Simulation summary

1. CaAu2In (P4/mmm): GAM cell volume per atom 23.6 Å³/atom
2. BeCa3O4 (I-42m): r2SCAN+D3(BJ) me* 0.45 m₀
3. In2Ga2AlAs5 (I-4m2): r2SCAN+rVV10 me* 0.06 m₀
4. V5W4 (P-3m1): DFT (PBEsol) D(E) averaged from about 0.2 eV below to about 0.2 eV above EF 0.943 states/eV per atom
5. TlGaSSe (P63mc), under biaxial strain of +1.2% in the (0001) plane: rVV10 (remark: without LO-TO splitting) highest-frequency Γ mode without LO–TO splitting 256 cm⁻¹
6. TaNbPt2 (C2/m): DFT (PBEsol) bulk modulus B0 262 GPa
7. W3VN4 (P3m1): AM05 D(E) averaged from about 0.2 eV below to about 0.2 eV above EF 0.743 states/eV per atom, largest atomic spin magnetic moment 0.001 Bohr magnetons
8. V3Zn6Al2Ga (C2/m), pressurized to 6 GPa: HSE06 hybrid DFT D(E) averaged from about 0.4 eV below to about 0.4 eV above EF 0.224 states/eV per atom
9. VCr3SeS5 (P1): r2SCAN meta-GGA (remark: not the ground state) magnetization M 1.10 μ_B/atom
10. Sn8PbSi (I-4), on the lattice of Sn8GeSi: DFT (PBEsol) (remark: without LO-TO splitting) highest-frequency Γ mode without LO–TO splitting 334 cm⁻¹
11. Zr2TaSe4Te2 (P3m1): r2SCAN+D3(BJ) cell volume per atom 26.0 Å³/atom
12. Ta2ZrN3 (Ima2): HSE06 hybrid DFT D(E) averaged from about 0.4 eV below to about 0.4 eV above EF 0.181 states/eV per atom
13. Ir2MgAl (P4/mmm): HSE06 hybrid DFT calculated electronic band gap 0.00 eV
14. MgIrZn (Amm2): DFT-LDA (remark: doubtful: it includes the strain energy of another functional's geometry) E_form -0.29 eV per atom
15. La2Fe2Al2C (C2/m), -0.8% biaxial strain in the (001) plane: DFT (PBEsol) cell volume per atom 17.9 Å³/atom
16. L12 NbRu3, under biaxial strain of -0.8% in the (111) plane: HSE06 hybrid DFT cell volume per atom 14.1 Å³/atom
17. InGaB2N4 (I-42m): vdW-DF2 me* 0.24 m₀
18. BaZn2PtAu (I4mm): rMS-RPBEl D(E) averaged from about 0.2 eV below to about 0.2 eV above EF 0.428 states/eV per atom
19. HgScAu2Si2 (P-6m2), +4.5% (0001) biaxial strain, out-of-plane dimension fixed: DFT (PBEsol) lowest q = 0 optical phonon frequency ν_opt (minus sign if imaginary) 37.05 cm⁻¹
20. ZnSiN2 (R-3m): PET-OMat-S+D3(BJ) (machine-learned potential) bulk modulus B0 259 GPa
21. Fe3As2 (P-3m1): HSE06 hybrid DFT (remark: doubtful: the cell isn't fully relaxed) D(E) averaged from about 0.2 eV below to about 0.2 eV above EF 0.467 states/eV per atom, spin polarization near the Fermi level -42.28 %, largest atomic spin magnetic moment 3.546 Bohr magnetons
22. TiCuB (P-3m1): DFT (PBEsol) bulk modulus B0 164 GPa
23. CaTiIr2 (P4/mmm): MS2 (remark: doubtful: it includes the strain energy of another functional's geometry) E_form -0.52 eV per atom
24. MgZnSSe (R3m), under biaxial strain of -1.5% in the (10-10) plane: CHGNet 0.3.0 (machine-learned potential) elastic strain energy 1.991 meV per atom, average in-plane normal stress (+ tensile, − compressive) -0.788 GPa